First-principles data

crystal	system	functional	remark	length of the new Hf-O bond in the product [Å]
OH-terminated amorphous HfO2 (6.7 OH nm⁻²)	reaction O-H* + HfI4 → O-HfI3* + HI, 1.19 nm² supercell	r²SCAN+rVV10	one patch of a glass that a learned potential made	1.85